Task: estimate the PBEsol result for the (110) facet of brannerite (UTi2O6) (film thickness 10.3 Å).
Answer: E_surf 0.84 J/m^2

Q: What does r2SCAN+SOC give for the (11-20) facet of hexagonal SrCuAs [No. 194] (film thickness 8.4 Å) (remark: doubtful: it includes the strain energy of another functional's geometry)?
A: The E_surf is 0.94 J/m^2.

Q: What does r2SCAN+SOC give for the (100) facet of tetragonal CaAu2GaAl [No. 119] (film thickness 8.3 Å) (remark: doubtful: it includes the strain energy of another functional's geometry)?
A: The E_surf is 1.04 J/m^2.

Q: What does r2SCAN+SOC give for the (010) surface of Cs2Al2P2S [C2/m] (4.0 Å film)?
A: The E_surf is 0.42 J/m^2.

Q: What does PBEsol give for the (10-11) facet of trigonal Sc2Hf3N4 [No. 164] (film thickness 8.1 Å)?
A: The E_surf is 2.40 J/m^2.

Task: estimate the HSE06 result for the (010) facet of monoclinic lanthanum indate [No. 11] (film thickness 4.1 Å).
Answer: E_surf 0.80 J/m^2

Q: What does HSE06 give for the (010) facet of monoclinic Rb2Cd2OSe2 [No. 12] (film thickness 10.6 Å)?
A: The E_surf is 0.39 J/m^2.

Q: What does HSE06 give for the (10-10) facet of trigonal Ba2YS3 [No. 164] (film thickness 14.4 Å) (remark: doubtful: it includes the strain energy of another functional's geometry)?
A: The E_surf is 0.66 J/m^2.

Task: estimate the PBEsol result for the (11-20) facet of rhombohedral Sb4Te3 [No. 166] (film thickness 4.3 Å).
Answer: E_surf 0.34 J/m^2

Q: What does LDA give for the (10-11) surface of Ru2Rh [P-3m1] (9.2 Å film) (remark: doubtful: it includes the strain energy of another functional's geometry)?
A: The E_surf is 3.52 J/m^2.

Q: What does HSE06 give for the (11-20) surface of CsRb4I5 [R-3m] (5.2 Å film)?
A: The E_surf is 0.14 J/m^2.

Q: What does HSE06 give for the (100) facet of tetragonal TiCu4 [No. 87] (film thickness 8.7 Å) (remark: doubtful: it includes the strain energy of another functional's geometry)?
A: The E_surf is 2.17 J/m^2.

Q: What does MACE-MPA-0 (machine-learned potential) give for the (110) facet of cubic TiW2Mn [No. 216] (film thickness 6.5 Å)?
A: The E_surf is 2.67 J/m^2.

Task: estimate the OFR2 result for the (311) facet of cubic dinickel boride [No. 225] (film thickness 8.7 Å) (remark: doubtful: it includes the strain energy of another functional's geometry).
Answer: E_surf 2.69 J/m^2

Task: estimate the r2SCAN+SOC result for the (110) facet of cubic MgScZnIn [No. 216] (film thickness 12.0 Å) (remark: doubtful: it includes the strain energy of another functional's geometry).
Answer: E_surf 0.92 J/m^2

Task: estimate the r2SCAN+SOC result for the (100) facet of tetragonal AgBiSTe [No. 129] (film thickness 9.4 Å) (remark: doubtful: it includes the strain energy of another functional's geometry).
Answer: E_surf 0.07 J/m^2